O₂ adsorbed on the bare (111) surface of Ge in a (2×2) adatom plus rest-atom reconstruction, coverage 0.60 per nm², reacted: 2 of its O on 1 Ge, inserted into a surface bond, and in the surface 1 Ge-Ge bond opened | ωB97M-V//r2SCAN+rVV10 (remark: the same calculation in r2SCAN+rVV10 missed its lab check; other products may be lower) | reactive adsorption energy from the gas (negative if exothermic) -2.36 eV
amorphous In-Ga-Zn oxide (In:Ga:Zn = 5:1:6), 17 O atoms (those within 4 Å of the defect) at an O vacancy with one H 2.5 Å away (charge -1; as H on metal; the missing O was bonded to 2 In and 2 Zn; the metals nearest to the vacant site are In at 1.6 Å, In at 1.9 Å, In at 2.5 Å, Zn at 2.5 Å and Zn at 2.8 Å) | DFT-r2SCAN (remark: not checked against measurements; a learned potential made the glass; it may ionize in a larger cell; metals trap two of the electrons, and in HSE06 such forms are almost never as stable as charge +1; includes a lasting rearrangement of the glass; without the cell's charged background, about 0.2 eV higher per unit of positive charge) | mean initial-state O 1s binding-energy shift (relative to the same atoms without the defect) -0.02 eV
Ta2N (space group P-31m), Zr migration by the vacancy mechanism, on Ta's site, paired with a vacancy of Ta, rich limits set by the pure elements or spontaneous vacancies, ignoring other compounds | RPBE on r2SCAN geometries (remark: the same calculation in r2SCAN missed its lab check; diffusion in real samples may be far faster) | activation energy of diffusion with equilibrium vacancies (Ta-rich) 5.67 eV | activation energy of diffusion with equilibrium vacancies (N-rich) 4.49 eV
MIM structure with a monoclinic HfO₂(001) dielectric and TiN(111) electrodes, added O atom (bonded to 1 Hf at 1.97 Å and 3 Ti at 2.01 to 2.09 Å; 0.9 Å outside the electrode's outer plane) at interstitial O (0.9 Å outside the electrode's outer plane) in a stack | DFT-r2SCAN (remark: one small model of the interface) | Bader charge of O (ground state) -1.35 e
Al₃Ni₂ (space group P3̄m1, No. 164), Co substitutional on Ni | optB86b-vdW on r2SCAN geometries (remark: not checked against measurements) | solution energy (against bulk Co and bulk Ni) 0.33 eV
Hf-alloyed BaZrO₃ perovskite with 2 Hf on the Zr sublattice per 8 formula units, one quasi-random cell, stress-free, space group Cmcm | DFT (LDA) (remark: not checked against measurements; its symmetry isn't settled) | theoretical band gap 3.36 eV
indium phosphide (InP) (space group F4̄3m, No. 216), ordered alloy with As substituting for 1 of 8 P atoms, neutral In8P7As cell of symmetry F-43m, in tension along [111], other stresses relaxed | DFT-r2SCAN | distance between the In-P neighbours that the load stretches most (at 12.5% tensile strain) 2.817 Å | distance between the In-P neighbours that the load stretches most (at 15% tensile strain) 2.906 Å | distance between the In-P neighbours that the load stretches most (at 16.4% tensile strain) 2.969 Å | distance between the In-P neighbours that the load stretches most (at 17.5% tensile strain) 3.020 Å | distance between the In-P neighbours that the load stretches most (at 18.8% tensile strain) 3.092 Å | distance between the In-P neighbours that the load stretches most (at 20% tensile strain) 3.174 Å
SiH₂I₂(ads) → SiHI₂(ads) + H(ads) on TaSi₂(101̄2) (Si termination, I precoverage 6.5 nm⁻²), 1.53 nm² cell | harmonic transition-state theory on rev-vdW-DF2 (remark: this method missed its lab check on clean surfaces' barriers; the surface itself rearranges; the layer rearranges into a higher form than its reference, and a lower one may exist; the barrier may be far too high, as the path may not begin at the reactant's lowest pose; the search may have missed a lower arrangement of the layer; a lower path, on which other bonds change too, may exist) | log10 of the backward rate constant in s⁻¹ (300 °C, per site at unit coverages) 0.3
anatase (titanium dioxide), Sc substitutional on Ti, net spin 1 μB at charge 0 and 0 μB at charge -1 | DFT-r2SCAN (remark: the same atoms are lower as another defect; the host also self-traps holes; from an extrapolated curve; such barriers missed their lab check, and real ones can be far lower) | classical capture barrier from the configuration-coordinate curves (hole capture at charge -1) 0.16 eV | Marcus capture barrier (hole capture at charge -1) 0.19 eV
zinc oxide (ZnO) (space group P6₃mc, No. 186), wurtzite structure, in biaxial tension in (10-10), equal strains in the plane, free along its normal | DFT-r2SCAN (remark: on a k-mesh that may miss the band edges; past the first instability in r2SCAN) | theoretical band gap (at 14% biaxial strain) 0.51 eV | theoretical band gap (at 15% biaxial strain) 0.54 eV | theoretical band gap (at 16% biaxial strain) 0.98 eV
α-cristobalite SiO₂(101) with a single-silanol density of 4.9 nm⁻², reaction B-O-H* + SiCl4 → B-O-SiCl3* + HCl (next cycle's ligand exchange; following O-H* + BCl3 → O-BCl2* + HCl and then O-BCl2* + H2O → O-BCl(OH)* + HCl and then O-BCl(OH)* + H2O → O-B(OH)2* + HCl; the grafted B is bonded to one O of the surface), 1.63 nm² cell | transition-state theory on r2SCAN+rVV10 (remark: this method missed its lab check on barriers) | log10 of the rate of crossing the barrier in s⁻¹ (from the gas at 1 Torr, per free site, 100 °C) -7.9 | log10 of the rate of crossing the barrier in s⁻¹ (from the gas at 1 Torr, per free site, 200 °C) -6.0 | log10 of the rate of crossing the barrier in s⁻¹ (from the gas at 1 Torr, per free site, 300 °C) -4.8 | log10 of the rate of crossing the barrier in s⁻¹ (from the gas at 1 Torr, per free site, 400 °C) -3.9 | log10 of the rate constant of crossing the barrier in s⁻¹ (from the adsorbed state, 100 °C) -2.4 | log10 of the rate constant of crossing the barrier in s⁻¹ (from the adsorbed state, 200 °C) 0.5
B1 magnesium oxide, B substitutional on Mg neighboring an O vacancy defect, charge +1 | DFT-r2SCAN (remark: such values missed their lab check) | initial-state O 1s binding-energy shift from the perfect crystal (mean over 2 atoms 2.0 Å from the defect's centre) 2.09 eV | initial-state O 1s binding-energy shift from the perfect crystal (one atom 2.7 Å from the defect's centre) 0.55 eV | initial-state O 1s binding-energy shift from the perfect crystal (mean over 2 atoms 2.9 Å from the defect's centre) -0.41 eV | initial-state O 1s binding-energy shift from the perfect crystal (one atom 3.4 Å from the defect's centre) 0.42 eV | initial-state O 1s binding-energy shift from the perfect crystal (one atom 3.6 Å from the defect's centre, the lower in value of 2 sorts there) -0.51 eV | initial-state O 1s binding-energy shift from the perfect crystal (one atom 3.6 Å from the defect's centre, the higher in value of 2 sorts there) 0.51 eV
initially unpassivated ruthenium (101̄0) surface with chlorine adsorbed to an areal density of 4.4 atoms/nm², reaction HCl(g) → Cl(surface) + 1/2 H2(g), 0.92 nm² cell | rev-vdW-DF2//r2SCAN+rVV10 (remark: r2SCAN+rVV10 missed its lab check; its electronic state is in doubt; r2SCAN+rVV10's magnetism here may be an artefact) | mean reaction energy (from zero up to this coverage) -1.78 eV
heterobilayer of H-MoSTe over MoSe₂, stacked AbA BcB, with atomic planes Te, Mo, S from the bottom up in the upper layer, sites lettered from the bottom, anions in capitals, strained to a common lattice | DFT (LDA) (remark: not checked against measurements) | interlayer spacing between the facing atomic planes 3.298 Å | electrostatic potential step (vacuum above minus below) -1303.2 mV | interlayer shear mode of rigid layers 17.1 cm-1 | interlayer breathing mode of rigid layers 28.6 cm-1
Si₀.₅Ge₀.₅(100) with Si–OH and Ge–H on every dimer, alternating between the two sides of the row, etch step (*GeH)(*Si)2Si(OH) + HF(g) + HF(g) → (*GeH)(*Si)SiF(OH) + *SiH + HF(g) (HF breaking the Si-Si back bond, with a second HF as the proton's relay), at the Si that starts bonded to O at 1.66, Si at 2.35, Si at 2.36 and Ge at 2.47 Å, whose 2.35 Å bond breaks, 1.22 nm² cell | transition-state theory on HSE06-D3(BJ)//r2SCAN+rVV10 with a ωB97M-V cluster correction (remark: r2SCAN+rVV10 missed its lab check on barriers; one random arrangement of the alloy) | log10 of the rate constant of crossing the barrier in s⁻¹ (from the adsorbed state, 25 °C) -13.7 | log10 of the rate constant of crossing the barrier in s⁻¹ (from the adsorbed state, 250 °C) -2.5 | log10 of the rate constant of crossing the barrier in s⁻¹ (from the adsorbed state, 600 °C) 3.5
the aqueous cleavage of the In-O bond of In(OH)2(H2O)-OGa(OH)2(H2O) (a cluster model of an oxide of In, Ga, Zn or Sn, such as IGZO or ITO) by H2O2 (keeping its O-O bond), 3 further explicit waters, etchant at 1 mol/L, a path on which the metal first binds the new group | ωB97M-V/C-PCM//B3LYP-D4 (remark: this method missed its lab check; the change with temperature is unreliable; the metal has fewer neighbors than in many solids, so may react far more easily than its film; the metal may hold too few waters; ωB97M-V's barriers on metals are below measured ones; forms with a further bridge, which can be much lower, were left out) | log10 of the Eyring rate per bond in s⁻¹ (80 °C, 1 mol/L of etchant) 7.3
Ga-Zn-O in the amorphous phase (Ga:Zn at. ratio 2:1), O atom (of a hydroxyl; neighbours Ga at 1.88 Å (which has 4 O), Zn at 2.02 Å (4 O); H at 0.980 Å; 0.98 Å from the defect) at interstitial H (charge +1; as a hydroxyl; nearest metals Ga at 2.4 Å, Zn at 2.4 Å, Ga at 2.6 Å, Ga at 3.1 Å and Ga at 3.3 Å), 1 eV broadening, energy scale calibrated to ZnO's measured peak | r2SCAN with half a core hole (remark: not checked against measurements; a learned potential made the glass) | peak cross-section of the O K-edge absorption (1st of 2 peaks) 0.73 Mb | peak cross-section of the O K-edge absorption (2nd of 2 peaks) 1.43 Mb
amorphous Ta2O5 with 4.7 OH per nm², reaction O-H* + O-Zr(NMe2)3* → (O)2Zr(NMe2)2* + HNMe2 (later ligand exchange; following O-H* + Zr(NMe2)4 → O-Zr(NMe2)3* + HNMe2; the grafted Zr is bonded to two O and one OH of the surface), 1.27 nm² cell | r2SCAN+rVV10 (remark: not checked against measurements; one patch of a glass that a learned potential made; the proton has already passed before the step; the starting fragment isn't quite the equation's) | reaction energy (to the separated products) 1.16 eV | reaction energy (to the adsorbed products, before desorption) 0.47 eV | desorption energy of the gaseous product 0.69 eV
P vacancy near the interface between Al₂O₃ and In-terminated InP(001), 2.0 Å into the InP from interface 1, the upper cation-terminated (001) face of InP against Al2O3, at a site bonded to 4 In, Fermi level at the VBM of InP, against black P | HISS (remark: one site in one model; includes a wider rearrangement of the stack; not converged with the cell's size; not checked against measurements) | formation energy (charge -1) 3.69 eV
(303̄1)[12̄10] symmetric tilt grain boundary in hcp Hf | DFT-PBEsol (remark: the same calculation in r2SCAN missed its lab check) | grain boundary energy 0.721 J/m²
GeSe₂ (amorphous), reaction Ge-Se + H2S → Ge-SH + H-Se of one molecule with one Ge-Se bond, at one 2.39 Å bond picked as typical, with the attacked Ge bonded to 4 Se, and the leaving Se to 2 Ge at an angle of 80° to the bond | PBE0-D3(BJ) on r2SCAN+rVV10 geometries (remark: not checked against measurements; a learned potential made the glass) | energy of the molecule beside the bond before it reacts (relative to the free gas and the empty glass) 0.20 eV
In-Ga-O in the amorphous phase (In:Ga at. ratio 1:1), O atom (bonded to 1 In and 2 Ga; 3.57 Å from the defect) at interstitial H (charge -1; as a hydroxyl; nearest metals In at 2.4 Å, Ga at 2.4 Å, Ga at 2.5 Å, Ga at 2.8 Å and Ga at 3.1 Å) | LAK on r2SCAN geometries (remark: such values missed their lab check; a learned potential made the glass; it may ionize in a larger cell; metals trap two of the electrons, and in HSE06 such forms are almost never as stable as charge +1) | quadrupole coupling C_Q of ¹⁷O 4.76 MHz
pristine Pd(111), Ti atom (in Cl3Ti; bonded to 3 Cl, and to 3 Pd of the surface) of the adsorbed product of the step TiCl4 → TiCl3* + Cl*, coverage 0.95 per nm² | r2SCAN+rVV10 (remark: the product may have lower forms) | bond length Ti-Cl 2.29 Å | shortest bond length Ti-Pd (to the surface) 2.51 Å | longest bond length Ti-Pd (to the surface) 2.53 Å | height above the adsorbate-free surface's top heavy atom 1.9 Å
AlN(0001) with NH₂ on three in four of the top Al atoms and NH₃ on the rest, recoil ejection of NH3 from the surface, kick along the outward normal to the group NH3 as a whole, which has 1 N-Al bond to the surface and whose N lies 0.61 Å below the highest atom, 1.00 nm² cell at 0 K, one trajectory after a recoil of 2.618 eV | r2SCAN molecular dynamics (remark: may be off, as the trajectory didn't conserve energy well) | gain in potential energy (at 10.3 fs) 0.80 eV | gain in potential energy (at 23.8 fs) 1.63 eV | gain in potential energy (at 40.3 fs) 2.03 eV | gain in potential energy (at 64.3 fs) 1.94 eV | gain in potential energy (at 89.8 fs) 1.91 eV | gain in potential energy (at 119.8 fs) 2.26 eV
(Ca, Zr) co-doped layered hexagonal Al₀.₇₅Sc₀.₂₅N with 8.33% Ca and 8.33% Zr on the cation sites, layers held flat, stress-free, one quasi-random Al28Sc12Zr4Ca4N48 cell | r2SCAN+rVV10 | mean Bader charge of Al 2.50 e | mean Bader charge of Zr 2.31 e | mean Bader charge of Sc 1.89 e | mean Bader charge of Ca 1.40 e | mean Bader charge of N -2.24 e
a-In–Ga–Zn–O with cation ratio In:Ga:Zn = 3:1:2, O atom (bonded to 3 In and 1 Ga; 2.87 Å from the defect) at interstitial H (charge -1; as a hydroxyl; nearest metals Ga at 2.4 Å, Ga at 2.5 Å, In at 2.6 Å, In at 2.7 Å and Zn at 3.2 Å) | DFT-r2SCAN (remark: such values missed their lab check; a learned potential made the glass; it may ionize in a larger cell; metals trap two of the electrons, and in HSE06 such forms are almost never as stable as charge +1) | quadrupole coupling C_Q of ¹⁷O -1.14 MHz | field-gradient asymmetry η 0.45
monoclinic zirconia (space group P2₁/c, No. 14), Mnᵢ diffusion, path: the lowest for long-range travel along one line, charge +2 | DFT-r2SCAN (remark: a change of spin could lower the barrier; a rival form or path lies close; the supercell may bias an open shell's anisotropy; not checked against measurements) | migration barrier at a hydrostatic volume change of -1.5% 3.219 eV | migration barrier at a hydrostatic volume change of +1.5% 3.058 eV | migration barrier at -2% biaxial strain in the (001) plane 3.206 eV | migration barrier at +2% biaxial strain in the (001) plane 3.022 eV | migration barrier at -1% strain under uniaxial stress along [100] 3.132 eV | migration barrier at +1% strain under uniaxial stress along [100] 3.156 eV
alpha-alumina (space group R3̄c, No. 167), C substitutional on Al neighboring a Ca substitutional on Al, charge 0, atom: O with 1 C at 1.25 Å, 1 Al at 2.13 Å and 1 Ca at 2.14 Å, 1.3 Å from the defect | HSE06 ΔSCF on r2SCAN geometries (remark: such values missed their lab check) | core-level O 1s binding-energy shift (relative to the perfect crystal) 2.04 eV
scandium trialuminide (Al₃Sc) (space group Pm3̄m, No. 221), randomly distributed substitutional Zn on Al sites, 12.0 per 100 lattice sites, or 16% of the Al sites | DFT-PBEsol | root-mean-square displacement of the atoms from their lattice sites 0.03 Å | largest principal strain against the perfect crystal at equal volume (in any cell, uncertain by up to 2 points) 0.1 %
La₂O₃(0001) (hexagonal phase, clean surface), O atom (bonded to C, and to 2 La of the surface) of intact adsorbed acetic acid, coverage 0.83 per nm² | PBEsol ΔSCF on r2SCAN+rVV10 geometries (remark: its lab check passed, but had no case like this; at best metastable, as a reacted form is lower; a little less sure, as it converged slowly) | core-level O 1s binding energy (from the vacuum level of the adsorbate-free surface, calibrated to one measured line) 535.03 eV
single Ta-for-Mo substitution in a freestanding 2H-MoS₂ monolayer strained in plane to εxx = εyy = −2% | rev-vdW-DF2 (remark: such values missed their lab check) | transition level above valence band (0/-1) 0.48 eV | transition level below conduction band (0/-1) 1.33 eV | transition level relative to the vacuum level (0/-1) -5.58 eV
Mg3CdTe4 (space group P-43m), interstitial P, an ordered alloy | DFT-HSE06 | distance from the P atom to its nearest neighbour, Cd (charge +1) 2.50 Å | distance from the P atom to its nearest neighbour, Te (charge 0) 2.42 Å | distance from the P atom to its nearest neighbour, Cd (charge -1) 2.48 Å